Crystal  Space group  Case  Theory  Remark  Result
Y3TaN4  Cmmm  -  DFT-r2SCAN  -  atomic volume 13.2 Å³ per atom
MgNb2O4 (magnesium niobium oxide)  Pnnm  -  DFT-r2SCAN  -  incompressibility 178 GPa
Hf2Pb2Ge11O30(0001)  P-31m  -  r2SCAN+rVV10  about 1.6 eV less on a face of like energy  ionization potential (semilocal DFT) 9.85 eV; electron affinity at the semilocal level 8.26 eV
Re2Pt4N (rhenium platinum nitride)  P6_3/mmc  (0001) slab  DFT-r2SCAN  -  surface formation energy 1.48 J/m²